DFT results

| formula | symmetry | case | measured | functional | result |
|---|---|---|---|---|---|
| aluminum antimonate | Cmmm, #65 | - | - | DFT (r2SCAN) | volumetric mass density 5.782 g/cm^3; average nearest-neighbour interatomic distance 1.926 Å; a 6.286 Å; lattice parameter b 6.446 Å; lattice constant c 3.016 Å; Sb-site bond length averaged over the 6 nearest neighbours 1.979 Å |
| CsNaCdS2 | I-4m2 | - | - | DFT (r2SCAN) | volumetric mass density 3.924 g/cm^3; average nearest-neighbour interatomic distance 2.874 Å; a 4.429 Å; lattice constant c 14.35 Å; Cd-site bond length averaged over the 4 nearest neighbours 2.644 Å |
| B1 cadmium sulphide | - | +0.5% uniaxial strain along [110] | unstrained CdS (wurtzite, zincblende): density = 4.82 g/cm³ (300 K) | DFT (r2SCAN) | volumetric mass density 5.885 g/cm^3; average nearest-neighbour interatomic distance 2.726 Å; shortest S–neighbor distance in the first coordination shell 2.726 Å; longest S–X distance (X = first-shell neighbor) 2.734 Å; avg. transverse strain ε_T -0.150 % |
| HfPd₃ | Pm-3m, #221 | - | - | DFT (r2SCAN) | volumetric mass density 13.10 g/cm^3; average nearest-neighbour interatomic distance 2.815 Å; a 3.981 Å; Hf-site bond length averaged over the 12 nearest neighbours 2.815 Å |
| ScRhSe | F-43m, #216 | - | - | DFT (r2SCAN) | volumetric mass density 6.776 g/cm^3; average nearest-neighbour interatomic distance 2.623 Å; a 6.058 Å; Se-site bond length averaged over the 4 nearest neighbours 2.623 Å |
| Lu₂YAlO₆ | R-3, #148 | - | - | DFT (r2SCAN) | volumetric mass density 7.593 g/cm^3; average nearest-neighbour interatomic distance 2.016 Å; a 5.610 Å; lattice constant c 13.52 Å; Lu-site bond length averaged over the 6 nearest neighbours 2.266 Å |
| Ba₂ZnAl | R3m, #160 | - | - | DFT-PBEsol | volumetric mass density 3.978 g/cm^3; average nearest-neighbour interatomic distance 3.029 Å; a 4.461 Å; lattice constant c 26.66 Å; Zn-site bond length averaged over the 3 nearest neighbours 2.576 Å |
| NaLuTe₂ | R-3m, #166 | - | - | DFT (r2SCAN) | volumetric mass density 6.137 g/cm^3; average nearest-neighbour interatomic distance 3.088 Å; a 4.351 Å; lattice constant c 22.44 Å; Lu-site bond length averaged over the 6 nearest neighbours 3.043 Å |